Simulation summary

According to DFT-r2SCAN, MnAl5 [P6322] has a density of states within about 0.4 eV of the Fermi level of 0.389 states/eV per atom. According to DFT-PBEsol, trigonal Mg₃Y₃PdGa₂ [P31m] has a density of states within about 0.4 eV of the Fermi level of 0.738 states/eV per atom. At the r2SCAN+rVV10 level, orthorhombic Co₆Zn₂CdSi₃ [Cmmm] shows a density of states within about 0.4 eV of the Fermi level of 0.502 states/eV per atom and an energy of mixing from Co2ZnSi and Co2CdSi in the P4/mmm structure of 20.71 meV/atom. According to DFT-PBEsol, a W substitutional on Si in A15 trimolybdenum silicide (1 out of 8) has a density of states within about 0.4 eV of the Fermi level of 0.585 states/eV per atom. According to DFT-HSE06, hexagonal Ti₄AuN₃ [P6₃/mmc] has a density of states within about 0.4 eV of the Fermi level of 0.305 states/eV per atom. At the rev-vdW-DF2 level, a neutral Mg vacancy in MgAgF4 [P21/c] (24-atom cell) (remark: doubtful: the average over energy may be far from the value at the Fermi level itself, and can even change the other way) shows a density of states within about 0.4 eV of the Fermi level of 0.331 states/eV per atom. According to TM, Fe2Ru3Co4Ni [Pm] has a density of states within about 0.4 eV of the Fermi level of 1.186 states/eV per atom, a spin polarisation near the Fermi level of -5.35 % and a largest spin moment on one atom of 2.597 μB. According to vdW-DF2, Ti substituting for Hf in HfCr2Al5 [C2/m] (1 in 4) has a density of states within about 0.4 eV of the Fermi level of 0.780 states/eV per atom, a spin polarisation near the Fermi level of 26.53 %, a net spin moment of the cell of 19.89 μB and a largest spin moment on one atom of 2.578 μB. At the DFT-PBEsol level, a Be substitutional on Ag in L1₂-ordered Pt₃Ag (1 out of 8) shows a density of states within about 0.4 eV of the Fermi level of 0.825 states/eV per atom. At the DFT-HSE06 level, trigonal Cr₂NbMoN₄ [P3m1] (remark: doubtful: a missing or small moment may come from starting with too little spin, or none) shows a density of states within about 0.4 eV of the Fermi level of 0.367 states/eV per atom. At the r2SCAN+rVV10 level, a Zn substitutional on Au (8-fold site) in monoclinic Sr₃Au₉Ag₂ [C2/m] (1 out of 18) shows a density of states within about 0.4 eV of the Fermi level of 0.277 states/eV per atom. According to DFT-r2SCAN, the neutral C self-interstitial in hexagonal Ni₃C (nickel carbide) [P6₃22] (24-atom simulation cell) has a density of states within about 0.4 eV of the Fermi level of 0.501 states/eV per atom. According to DFT-PBEsol, a neutral In antisite on the Zn site (site 2 of 3) in tetragonal La₂Pt₃Zn₄In [P4̄m2] (30-atom simulation cell) has a density of states within about 0.4 eV of the Fermi level of 0.555 states/eV per atom. According to DFT-PBEsol, orthorhombic UAu₂Al₂ [Cmme] (remark: not the ground state) has a density of states within about 0.4 eV of the Fermi level of 1.652 states/eV per atom, a spin polarisation near the Fermi level of 67.06 % and a largest spin moment on one atom of 2.190 μB. At the TM level, tetragonal LaPbO [P4/nmm] (remark: doubtful) shows a density of states within about 0.4 eV of the Fermi level of 0.272 states/eV per atom. At the HISS level, rhombohedral Al₂₇Cu₂Ni₁₆ [R3m] (large pair separation) shows a density of states within about 0.4 eV of the Fermi level of 0.190 states/eV per atom. At the PBEsol+U level, Sn substituting for Ti in ScTiO [P4/nmm] (1 in 8) shows a density of states within about 0.4 eV of the Fermi level of 0.651 states/eV per atom. According to DFT (LDA), hR24-tungsten triboride has a density of states within about 0.4 eV of the Fermi level of 0.103 states/eV per atom. According to r2SCAN+rVV10, monoclinic Hf₅Ta₂C₇ [C2/m] has a density of states within about 0.4 eV of the Fermi level of 0.207 states/eV per atom. At the DFT-HSE06 level, monoclinic Co₆Ni₄ZnSi₁₉ [C2] shows a density of states within about 0.4 eV of the Fermi level of 0.215 states/eV per atom. At the BEEF-vdW level, Cd substituting for In (next to 2 In and 8 Sb) in In6AsSb5 [P4mm] (1 in 12) shows a density of states within about 0.4 eV of the Fermi level of 0.406 states/eV per atom. At the DFT-r2SCAN level, orthorhombic Ta₄TiNb₄ [Fmmm] shows a density of states within about 0.4 eV of the Fermi level of 1.388 states/eV per atom and an energy of mixing from Ta5Nb4 and Ti5Nb4 in the Fmmm structure of 10.51 meV/atom. At the DFT-PBEsol level, Fe8Ir [C2/m] shows a density of states within about 0.4 eV of the Fermi level of 0.914 states/eV per atom, a spin polarisation near the Fermi level of 21.71 % and a largest spin moment on one atom of 2.371 μB. According to TM, V2CSi [P63/mmc] has a density of states within about 0.4 eV of the Fermi level of 0.558 states/eV per atom.